Computed values

HSE gives tetragonal CuZrF<sub>6</sub> in No. 139 a computed smallest direct gap of 4.54 eV.